First-principles data

PBE0-D3(BJ)//ωB97X-D3(BJ) predicts that the gas-phase dissociation TaCpCl4 → TaCpCl3 + Cl (remark: not checked against measurements) has a bond dissociation energy at 0 K of 3.32 eV.
r2SCAN+rVV10 gives C2H4 adsorbed on amorphous SiO2 with 4.1 OH per nm² (coverage 0.69 per nm², intact) (remark: one small patch, and a learned potential made the glass; the surface is metastable, as it has a lower form; at best metastable, as a reacted form is lower in r2SCAN+rVV10) a shortest nonbonded distance from C of the adsorbed species to H of the substrate surface of 2.29 Å, a largest change in d(C–C) from the free to the adsorbed molecule of 0.004 Å and a largest change in C–H bond distance upon adsorption of 0.001 Å.
optB86b-vdW predicts that an antiparallel bilayer of boron phosphide on MoS2 in AbA Ba stacking (sites lettered from the bottom, anions in capitals, strained to a common lattice) (remark: not checked against measurements) has a computed energy gap of 0.9 eV.
HSE06-D3(BJ)//r2SCAN+rVV10 gives the reaction In* + 3 F* + NH3(g) → In vacancy + InF3(NH3)(g) at a top In atom (originally bonded to 3 O and 3 F) on fluorinated bixbyite In2O3(111) with 3.4 F/nm² (1.78 nm² cell) (remark: not checked against measurements) an energy of the overall reaction per atom removed of 4.68 eV.
scalar-relativistic r2SCAN predicts that a free pair of neutral chromium and niobium atoms (lowest electronic state found, spin-unrestricted) has a net unpaired electron count at an internuclear distance of 0.6 Å of 1, a net unpaired electron count at an internuclear distance of 0.7 Å of 1, a net unpaired electron count at an internuclear distance of 0.8 Å of 1, a net unpaired electron count at an internuclear distance of 0.9 Å of 1, a net unpaired electron count at an internuclear distance of 1 Å of 1 and a net unpaired electron count at an internuclear distance of 1.1 Å of 1.
r2SCAN+rVV10 gives wurtzite AlN with 4.17% Be and 4.17% Ge on the cation sublattice (stress-free, one quasi-random Al44Be2Ge2N48 cell, single domain) (remark: not checked against measurements) a stiffness matrix element C11 of 406 GPa, a stiffness matrix element C12 of 138 GPa, a stiffness matrix element C13 of 105 GPa, a stiffness matrix element C33 of 385 GPa and a stiffness matrix element C44 of 122 GPa.
DFT (r2SCAN) predicts that oxygen vacancy with incorporated nitrogen near the interface between amorphous HfO2 and the amorphous InGaZn4O7 beneath it (0.6 Å into the amorphous InGaZn4O7 from interface 1) (remark: one site in one model; the glass itself may hold the carrier; the same calculation in HSE06 missed its lab check) has an E_t − E_v (+1/-1), a-InGaZn4O7 of 0.81 eV.
scalar-relativistic r2SCAN predicts that a free pair of neutral selenium and iridium atoms (lowest electronic state found, positive if the Ir end is positive) has a dipole moment at a separation of 0.35 Å of -2.38 D, a dipole moment at a separation of 0.4 Å of -1.14 D, a dipole moment at a separation of 0.45 Å of -2.35 D, a dipole moment at a separation of 0.5 Å of -4.15 D, a dipole moment at a separation of 0.6 Å of -3.21 D and a dipole moment at a separation of 0.7 Å of -2.63 D.
rev-vdW-DF2 gives RhZn13 in C2/m, #12 (remark: not checked against measurements) a formation enthalpy at 298 K including harmonic vibrational contributions of -0.121 eV/atom.
r2SCAN+rVV10//rev-vdW-DF2 gives CH3CCHC(CH3)O(ads) on RhAl(110) with Al/Rh termination (remark: the same calculation in rev-vdW-DF2 missed its lab check) a formation energy (gas-phase references: CH4, H2O, H2) of 4.95 eV.
HISS gives H_i near the m-ZrO2(001)/a-SiO2 interface (0.9 Å into the amorphous SiO2 from interface 1, bonded to 1 O at charge +1, bonded to 1 Si at charge -1) (remark: one site in one model; includes a wider rearrangement of the stack; the H stays a proton, with its electrons on the stack's own atoms; its depth differs with its charge; the same calculation in HSE06 missed its lab check) a defect effective U parameter centered on charge state 0 of -2.48 eV.
r2SCAN+rVV10 gives the reaction NH3(g) + H* → NH2* + H2(g) (exchange with a surface group; the molecule's H atom bonds to the surface group's H atom, and the rest of the molecule stays on the surface) at a surface Al atom on H/AlN(0001) (H on three top atoms in four, 1.00 nm² cell) (remark: not checked against measurements) an energy barrier measured from the adsorbed state of 1.47 eV, an E_TS relative to separated reactants of -1.27 eV and an E_a,rev (from adsorbed products) of 0.68 eV.
r2SCAN+rVV10 predicts that polar orthorhombic (space group No. 29) HfO2 co-substituted with Y (6.25% of cation sites) and Si (3.12% of cation sites) plus compensating O-site vacancies (1.56% of O sites) (stress-free, one quasi-random Hf29Y2SiO63 cell, single domain, axis 1 the long one and 3 along the polarization as counted from fluorite) (remark: not checked against measurements) has a stiffness matrix element C11 of 358 GPa, a stiffness matrix element C22 of 384 GPa, a stiffness matrix element C33 of 391 GPa, a stiffness matrix element C23 of 129 GPa, a stiffness matrix element C13 of 118 GPa and a stiffness matrix element C12 of 140 GPa.
DFT (r2SCAN) predicts that a free-standing [111] nanowire (d = 0.59 nm) of Al in Fm-3m, #225 (12 atoms per repeat) (remark: partly reconstructed from the ideal cut) has a broadened density of states at the Fermi level (E_F in the band gap) of 0.0015 states/(eV atom).
DFT (r2SCAN) gives the Σ19 (331)[1-10] symmetric tilt grain boundary in CsCl-type NiAl (remark: a lower structure may exist) a minimum Al-Al distance of 2.57 Å, a min. Al-Ni interatomic distance, d_min of 2.32 Å and a minimum Ni-Ni distance of 2.32 Å.
RPBE gives the Ag(fcc)/Ru(hcp) interface with (111)/(0001) orientation (listed from the bottom up, matched at 12:13 surface cells, strained by up to 1.6%, each crystal's close-packed rows turned from the last one's by 16°) (remark: the same calculation in r2SCAN missed its lab check; an idealized interface) a work of adhesion of Ru on Ag of 1.76 J/m^2.